DFT results

AlInAs2(112) [zincblende (110)] deposited on CuInSe2(110), lattice match 2 by r²SCAN+rVV10 with dielectric-dependent hybrid r²SCAN band edges (remark: not checked against measurements) => valence band offset E_v(AlInAs2) − E_v(CuInSe2) 0.03 eV, conduction band offset E_c(AlInAs2) − E_c(CuInSe2) 0.84 eV